Computed values

When Y2ScGaAlN5 in Cm is calculated with DFT (PBEsol), the mean atomic volume is 12 Å³/atom. When a Sb_W center (next to 6 Se) in WSSe in P-6m2 (substitution level 1/12) is calculated with PBE+D3(BJ), the cell length a is 3.245 Å, the unit cell dimension c is 24.96 Å, the ⟨d_NN⟩ (dopant site, 6-fold coordination) is 2.709 Å and the volume change per atom is 1.962 %. Measurements on LuH2 (Fm-3m) find a = 5.033 Å (fluorite type). When fluorite-type lutetium dihydride is calculated with DFT (r2SCAN), the cell length a is 4.992 Å. We ran PW91 on the (11-20) face of In2NAs in R3m (7.7 Å thick) and found that its electron affinity (EA) is 4.5 eV.